Simulation summary

r2SCAN predicts that hexagonal CoPtNi6 (P-6m2) has an a of 5.035 Å, a unit-cell parameter c of 4.108 Å, a calculated density of 11.16 g cm⁻³ and a mean NN distance of 2.488 Å.

MACE-MPA-0 (machine-learned potential) predicts that C15 ScCo2 (on the lattice of UCo2) has a lowest optical phonon frequency at Γ (imaginary shown as negative) of 125.3 cm-1.